## ordered TiCl1.5Br1.5, ultrathin sheet, biaxial in-plane strain ε = +2%
PBEsol results
net magnetization: 0.25 μB per atom

## Cs2CuF6 (space group No. 225), uniaxially strained by -3% along [111]
vdW-DF-cx results
net magnetization: 0.00 μB per atom

## MnFe2Co4Ni5 (space group No. 47)
r2SCAN+rVV10 results
net magnetization: 1.64 μB per atom

## MnB2O4F (space group No. 145)
r2SCAN results
net magnetization: 0.50 μB per atom